Calculated properties

Zr4FeCo3 (I4/mmm)
functional: r²SCAN
electrons per atom (filled shells, Zr 4d): 3.2
band centre from the Fermi level (filled shells, Zr 4d): -2.33 eV
electrons per atom (filled shells, Fe 3d): 6.9
band centre from the Fermi level (filled shells, Fe 3d): -1.65 eV
electrons per atom (filled shells, Co 3d): 7.8
band centre from the Fermi level (filled shells, Co 3d): -2.37 eV

Mn3(AsO4)2 (P21/c)
functional: r2SCAN+U
electrons per atom (filled shells, O 2p): 5.1
band centre from the valence band top (filled shells, O 2p): -4.01 eV

AcH2F6 (C2/m)
functional: r²SCAN
electrons per atom (filled shells, F 2p): 5.5
band centre from the valence band top (filled shells, F 2p): -1.42 eV

Y2In3Ga2 (Cmmm)
functional: r²SCAN
electrons per atom (filled shells, Y 4d): 2.1
band centre from the Fermi level (filled shells, Y 4d): -1.90 eV
electrons per atom (filled shells, In 5s): 1.1
band centre from the Fermi level (filled shells, In 5s): -5.28 eV
electrons per atom (filled shells, In 5p): 1.9
band centre from the Fermi level (filled shells, In 5p): -2.90 eV

Cs2SbHCl6 (Cm)
functional: r2SCAN+rVV10
electrons per atom (filled shells, Cs 5p): 6.0
band centre from the valence band top (filled shells, Cs 5p): -7.13 eV
electrons per atom (filled shells, Sb 5s): 1.9
band centre from the valence band top (filled shells, Sb 5s): -7.23 eV
electrons per atom (filled shells, Sb 5p): 2.0
electrons per atom (filled shells, H 1s): 0.5

Ca3LaMg2 (Pmc21)
functional: r²SCAN
electrons per atom (filled shells, La 5d): 2.9
band centre from the Fermi level (filled shells, La 5d): -0.85 eV
electrons per atom (filled shells, La 4f): 0.1
band centre from the Fermi level (filled shells, La 4f): -0.47 eV

Sr2YAlCr2O7 (Ima2)
functional: r2SCAN+U
electrons per atom (filled shells, O 2p): 5.2
band centre from the valence band top (filled shells, O 2p): -3.89 eV

HfZrBiP (P63mc)
functional: r²SCAN
electrons per atom (filled shells, Hf 5d): 3.2
band centre from the Fermi level (filled shells, Hf 5d): -2.82 eV
electrons per atom (filled shells, Zr 4d): 3.2
band centre from the Fermi level (filled shells, Zr 4d): -2.58 eV
electrons per atom (filled shells, Bi 6s): 1.6
band centre from the Fermi level (filled shells, Bi 6s): -11.19 eV

Ca3Ag2InAl6 (R-3m)
functional: r²SCAN
electrons per atom (filled shells, Ag 4d): 9.8
band centre from the Fermi level (filled shells, Ag 4d): -5.80 eV
electrons per atom (filled shells, In 5s): 1.2
band centre from the Fermi level (filled shells, In 5s): -5.91 eV
electrons per atom (filled shells, In 5p): 2.6
band centre from the Fermi level (filled shells, In 5p): -3.01 eV

Cu5AlGe (P4/mmm)
functional: r²SCAN
electrons per atom (filled shells, Ge 4p): 3.5
band centre from the Fermi level (filled shells, Ge 4p): -3.91 eV

Zr6RhS2 (Pnnm)
functional: r²SCAN
electrons per atom (filled shells, Zr 4d): 3.1
band centre from the Fermi level (filled shells, Zr 4d): -1.96 eV
electrons per atom (filled shells, Rh 4d): 8.2
band centre from the Fermi level (filled shells, Rh 4d): -3.28 eV
electrons per atom (filled shells, S 3p): 4.5
band centre from the Fermi level (filled shells, S 3p): -5.75 eV

Co4Sb3As (Pmm2)
functional: r²SCAN
electrons per atom (filled shells, Co 3d): 8.0
band centre from the Fermi level (filled shells, Co 3d): -1.78 eV
electrons per atom (filled shells, Sb 5s): 1.6
band centre from the Fermi level (filled shells, Sb 5s): -10.00 eV
electrons per atom (filled shells, Sb 5p): 3.4
band centre from the Fermi level (filled shells, Sb 5p): -4.02 eV